Calculated properties

| compound | case | functional | remark | O 1s binding energy shift without final-state effects, relative to the O average in the defect-free film [eV] | O 1s binding energy shift without final-state effects, relative to the same atom in the absence of the defect [eV] |
|---|---|---|---|---|---|
| amorphous InGaZnO4 of low density (5.53 g/cm³) | O atom (neighbours Ga at 1.80 Å (which has 4 O), Zn at 1.91 Å (4 O), Zn at 2.01 Å (4 O), Zn at 2.33 Å (4 O); 2.69 Å from the defect) at interstitial H (charge -1; as H on metal; nearest metals Zn at 1.7 Å, Zn at 1.9 Å, Zn at 2.1 Å, Ga at 2.7 Å and Zn at 2.7 Å) | r²SCAN | not checked against measurements; a learned potential made the glass; usually not the lowest form at this charge; without the cell's charged background, about 0.2 eV higher per unit of positive charge; with the core hole its sign may differ | -0.51 | -0.59 |
| amorphous 2:1:3 indium-gallium-zinc oxide | O atom (bonded to 3 In; to 4 In without the defect; 3.02 Å from the defect) at an O vacancy holding one H (charge -1; as H on metal; the missing O was bonded to 2 In and 2 Zn; nearest metals Zn at 1.9 Å, In at 1.9 Å, Zn at 2.3 Å, In at 2.6 Å and Zn at 3.7 Å) | r²SCAN | not checked against measurements; a learned potential made the glass; it may ionize in a larger cell; metals trap two of the electrons, and in HSE06 such forms are almost never as stable as charge +1; without the cell's charged background, about 0.2 eV higher per unit of positive charge; with the core hole its sign may differ | -0.32 | -0.38 |